{"compound": "MgTi2O2(PO4)2", "space_group": "P21/c", "method": "DFT (r2SCAN)", "E_f [eV atom⁻¹]": -2.9}
{"compound": "Pb3GeO5", "space_group": "P21", "method": "DFT (r2SCAN)", "E_f [eV atom⁻¹]": -1.5}
{"compound": "realgar (As4S4)", "space_group": "P21/c", "method": "r²SCAN+rVV10", "E_f [eV atom⁻¹]": -0.2, "expt.": "formation enthalpy = -138.1 kJ/mol (298 K)"}
{"compound": "YHf4N6", "space_group": "Cmcm", "method": "DFT (r2SCAN)", "E_f [eV atom⁻¹]": -2.0}